Computed values

We ran r2SCAN+rVV10 on a Cl atom (in ClF; bonded to F, and to O of the surface) of reacted ClF3 (split into ClF (on O) and 2 × F (on Hf)) on bare monoclinic HfO2(001) (coverage 0.95 per nm²) (remark: the surface is metastable, as it has a lower form; other products may be lower) and found that its bond length Cl-F is 1.73 Å, its bond length Cl-O (to the surface) is 1.55 Å and its height above the adsorbate-free surface's top heavy atom is 1.5 Å.